Calculated properties

* WS₂ doped to 10^20.4 cm⁻³ with tantalum, grown at 600 °C in 10^−3.5 bar of hydrogen with the anion chemical potential a fraction 0.3 of the way from the anion-poor to the anion-rich limit, and subsequently annealed at 425 °C: VASP (PBEsol with hybrid band edges) (remark: hydrogen from H2 or its compound with the anion, whichever gives it the lower chemical potential; an upper limit) log₁₀(compensating charge density/cm⁻³) 12
* ZnTe with Li impurities at 10^16.9 cm⁻³, grown at 520 °C under conditions corresponding to 1 on a scale from anion-poor (0) to anion-rich (1): VASP (PBEsol) (remark: an upper limit) log₁₀(compensating charge density/cm⁻³) 12
* Cu2O, doped with 10^16 cm⁻³ N, grown at 1000 °C with anion share 0.55 and 10^0 bar of hydrogen, annealed at 600 °C: VASP (PBEsol with hybrid band edges) (remark: hydrogen from H2 or its compound with the anion, whichever gives it the lower chemical potential) log₁₀(compensating charge density/cm⁻³) 19.44, log₁₀ of the solute saturation concentration in cm⁻³ 15.39, supersaturation expressed as a chemical potential difference 0.155 eV
* WSe2, doped with 10^20.54 cm⁻³ Nb, grown at 1100 °C with anion share 0.6: HSE06 defect energies in mass action (remark: an upper limit) log₁₀(compensating charge density/cm⁻³) 12
* diamond (C), doped with 10^20.38 cm⁻³ B, grown at 1700 °C: VASP (PBEsol) (remark: an upper limit) log₁₀(compensating charge density/cm⁻³) 12
* BAs doped to 10^19.36 cm⁻³ with beryllium, grown at 800 °C in 10^−1 bar of hydrogen with the anion chemical potential a fraction 0 of the way from the anion-poor to the anion-rich limit, and subsequently annealed at 700 °C: VASP (PBEsol with hybrid band edges) (remark: an upper limit) log₁₀(compensating charge density/cm⁻³) 12
* MoTe₂ with Nb impurities at 10^20.46 cm⁻³, grown at 800 °C under conditions corresponding to 0.4 on a scale from anion-poor (0) to anion-rich (1): HSE06 defect energies with mass action (remark: an upper limit) log₁₀(compensating charge density/cm⁻³) 12
* SnS with Na impurities at 10^16 cm⁻³, grown at 400 °C under conditions corresponding to 1 on a scale from anion-poor (0) to anion-rich (1): our DFT code (r2SCAN) (remark: an upper limit) log₁₀(compensating charge density/cm⁻³) 12
* solid solution of 50% Si in Ge grown at 900 °C and containing 10^19.5 Ga dopant atoms per cm³: HSE (25% exact exchange in Si, 33% in Ge) defect energies with mass action (remark: an upper limit) log₁₀(compensating charge density/cm⁻³) 12
* gallium-doped germanium with a dopant concentration of 10^17.8 cm⁻³, grown at 600 °C under a hydrogen partial pressure of 10^−1 bar and subsequently annealed at 300 °C: VASP (PBEsol with hybrid band edges) (remark: an upper limit) log₁₀(compensating charge density/cm⁻³) 12
* GaSb with Zn impurities at 10^18.16 cm⁻³, grown at 400 °C under conditions corresponding to 0.7 on a scale from anion-poor (0) to anion-rich (1): VASP (PBEsol) (remark: an upper limit) log₁₀(compensating charge density/cm⁻³) 12
* GaAs with Zn impurities at 10^17.2 cm⁻³, grown at 550 °C under conditions corresponding to 0.3 on a scale from anion-poor (0) to anion-rich (1): VASP (PBEsol with hybrid band edges) (remark: an upper limit) log₁₀(compensating charge density/cm⁻³) 12
* SnSe with Na impurities at 10^18.1 cm⁻³, grown at 200 °C under conditions corresponding to 1 on a scale from anion-poor (0) to anion-rich (1): HSE (33% exact exchange) defect energies in mass action (remark: an upper limit) log₁₀(compensating charge density/cm⁻³) 12
* 10^19.85 cm⁻³ Ga-doped silicon grown at a temperature of 900 °C: our DFT code (r2SCAN) (remark: an upper limit) log₁₀(compensating charge density/cm⁻³) 12
* beryllium-doped AlSb containing 45 mol% AlAs, with a dopant concentration of 10^17.4 cm⁻³, grown at 900 °C and anion share 0.25: HSE (33% exact exchange) defect energies in mass action (remark: an upper limit) log₁₀(compensating charge density/cm⁻³) 12
* ZnTe, doped with 10^17.65 cm⁻³ P, grown at 750 °C with anion share 0.6: HSE (33% exact exchange) defect energies in mass action (remark: an upper limit) log₁₀(compensating charge density/cm⁻³) 12
* ZnTe, doped with 10^16.9 cm⁻³ As, grown at 700 °C with anion share 0.5: our DFT code (r2SCAN) (remark: an upper limit) log₁₀(compensating charge density/cm⁻³) 12
* CuI doped to 10^15 cm⁻³ with zinc, grown at 225 °C in 10^−3 bar of hydrogen with the anion chemical potential a fraction 0.85 of the way from the anion-poor to the anion-rich limit, and subsequently annealed at 200 °C: HSE (33% exact exchange) defect energies with mass action (remark: hydrogen from H2 or its compound with the anion, whichever gives it the lower chemical potential; an upper limit) log₁₀(compensating charge density/cm⁻³) 12
* MoS₂ incorporating 25% WS₂ and 10^20.6 tantalum atoms per cm³, grown at 1100 °C with anion share 0.6 under a hydrogen pressure of 10^−4 bar and subsequently heat-treated at 675 °C: HSE06 defect energies with mass action (remark: hydrogen from H2 or its compound with the anion, whichever gives it the lower chemical potential; an upper limit) log₁₀(compensating charge density/cm⁻³) 12
* niobium-doped WS₂ containing 50 mol% WSe₂, with a dopant concentration of 10^20.66 cm⁻³, grown at 1000 °C and anion share 0.7: HSE06 defect energies with mass action (remark: an upper limit) log₁₀(compensating charge density/cm⁻³) 12
* GaAs doped to 10^16.4 cm⁻³ with beryllium, grown at 500 °C in 10^−1 bar of hydrogen with the anion chemical potential a fraction 0.5 of the way from the anion-poor to the anion-rich limit, and subsequently annealed at 400 °C: our DFT code (r2SCAN) (remark: an upper limit) log₁₀(compensating charge density/cm⁻³) 12
* GaAs doped to 10^16.85 cm⁻³ with magnesium, grown at 580 °C in 10^−1 bar of hydrogen with the anion chemical potential a fraction 0.35 of the way from the anion-poor to the anion-rich limit, and subsequently annealed at 550 °C: HSE (33% exact exchange) defect energies in mass action (remark: an upper limit) log₁₀(compensating charge density/cm⁻³) 12
* CuGaO2, doped with 10^18.5 cm⁻³ Mg, grown at 600 °C with anion share 1 and copper share 0.5: our DFT code (r2SCAN) log₁₀(compensating charge density/cm⁻³) 12.41, supersaturation expressed as a chemical potential difference -0.715 eV
* WS₂ incorporating 25% MoS₂ and 10^20.62 niobium atoms per cm³, grown at 1000 °C with anion share 1 under a hydrogen pressure of 10^−4 bar and subsequently heat-treated at 675 °C: our DFT code (r2SCAN) (remark: hydrogen from H2 or its compound with the anion, whichever gives it the lower chemical potential; an upper limit) log₁₀(compensating charge density/cm⁻³) 12